First-principles data

Task: estimate the PET-OMAD-S (machine-learned potential) result for tetragonal Ga2 Sb1 Se4 in I4/m (on the lattice of Ga2SbS4) (remark: without LO-TO splitting).
Answer: top zone-centre optical mode 293 cm-1

Q: What does r²SCAN-L give for trigonal Ru1 V2 in P-3m1?
A: The heat of formation is -0.3 eV per atom.

Task: estimate the r²SCAN result for tetragonal B2 Hf2 W1 in P4/mbm.
Answer: volumetric mass density 14.01 g/cc, ⟨dNN⟩ 2.272 angstrom, a-axis lattice constant 6.283 angstrom, c-axis lattice parameter 3.378 angstrom and avg. NN distance at the Hf site (6 neighbors) 2.526 angstrom

Task: estimate the r²SCAN+rVV10 result for orthorhombic tin monosulfide (SnS) in Cmc21 (at 1 GPa).
Answer: longest Sn bond length in the first coordination shell 2.662 angstrom and relative volume change -3.218 %

Q: What does GGA-PBEsol give for YAgSSe in Cmm2 (remark: doubtful)?
A: The total (electronic + ionic) dielectric constant is 18.

Task: estimate the SevenNet-l3i5 (machine-learned potential) result for orthorhombic Al4 Ni3 Pt1 in Cmmm (remark: doubtful: it relaxed to a cell whose proportions differ from the given one's by over 8%).
Answer: mean atomic volume 13 Å³/atom

Task: estimate the r²SCAN result for rhombohedral Cd2 Hg3 S1 Se4 in R3m.
Answer: mean atomic volume 29 Å³/atom

Q: What does r²SCAN give for trigonal C4 Hf1 Sn2 Ti1 in P3m1 (remark: without LO-TO splitting)?
A: The top zone-centre optical mode is 736 cm-1.

Q: What does HISS+SOC give for rhombohedral bismuth telluride (Bi2Te3) in R-3c?
A: The theoretical VBM–CBM gap is 0.4 eV.
When Bi2Te3 (R-3m) is measured, the band gap is 0.13 eV (298 K).

Q: What does LDA give for rock-salt cesium fluoride in Fm-3m?
A: The direction-averaged hole mass mh (harmonic mean) is 1.884 m₀.

Q: What does HSE give for rhombohedral K1 S1 Se1 Y1 in R3m?
A: The mean atomic volume is 27 Å³/atom.

Task: estimate the GGA-PBEsol result for SrMgAu2Zn2 in P-3m1.
Answer: mean atomic volume 21 Å³/atom